bixbyite lanthanum(III) oxide, Pd_La, 8a site, 6-fold coordinated by O, average neighbour distance 2.45 Å, with elemental reservoirs
functional: HSE
remark: a hybrid suits this metal reservoir poorly; not checked against measurements
formation energy (charge -3, Fermi level at VBM): 17.30 eV

Zn4SeS3 (space group P-43m), Re on Zn's site, an ordered alloy, with chemical potentials relative to the elements of 0 eV for Re and 0 eV for Zn
functional: r²SCAN with HSE06 band edges
remark: an unsure finite-size correction; not checked against measurements
formation energy (charge +3, Fermi level at VBM): 1.74 eV

GaAl3P4 (space group P-43m), interstitial Ar, an ordered alloy, in the growth that favours it most, with chemical potentials relative to the elements of 0 eV for Ar
functional: r²SCAN with HSE06 band edges
remark: a lower state may be missing; an unsure finite-size correction; not checked against measurements
formation energy (charge +3, Fermi level at VBM): 4.89 eV

rhombohedral perovskite lanthanum aluminum oxide, Niᵢ, under the most favourable growth conditions for the dopant, Δμ_Ni = 0 eV relative to the elemental phase
functional: r²SCAN with HSE06 band edges
remark: a lower state may be missing; the defect may not keep this charge in a larger cell; an unsure finite-size correction; not checked against measurements
formation energy (charge +4, Fermi level at VBM): -1.11 eV